Calculated properties

Task: estimate the LAK with a full core hole on r2SCAN geometries result for an O atom (neighbours Ga at 1.87 Å (which has 4 O), Ga at 1.97 Å (4 O), In at 2.27 Å (5 O), In at 2.47 Å (6 O); 1.48 Å from the defect) at an O vacancy (charge +2; the missing O was bonded to 3 Ga; nearest metals Ga at 1.6 Å, Ga at 2.0 Å, Ga at 2.1 Å, In at 2.9 Å and Ga at 3.6 Å) in a-InGaO (In:Ga = 1:5) (broadening width 1 eV, energies corrected to reproduce the experimental peak in ZnO) (remark: not checked against measurements; a learned potential made the glass).
Answer: peak cross-section of the O K-edge absorption (1st of 3 peaks) 1.65 Mb, peak cross-section of the O K-edge absorption (2nd of 3 peaks) 0.64 Mb and peak cross-section of the O K-edge absorption (3rd of 3 peaks) 0.58 Mb

Task: estimate the r2SCAN on r2SCAN+rVV10 geometries result for a surface O atom (bonded to H and 2 Al, and to Hf of the adsorbate; donating an H bond to O; 1.2 Å below the adsorbate-free surface's top heavy atom) beside intact adsorbed Hf(NEtMe)4 on amorphous Al2O3 with 7.2 OH per nm² (coverage 0.45 per nm²) (remark: one small patch, and a learned potential made the glass; the surface is metastable, as it has a lower form; at best metastable, as a reacted form is lower).
Answer: Bader charge of O (ground state) -1.53 e and Bader charge of O (with the core hole, counting its charge) -0.92 e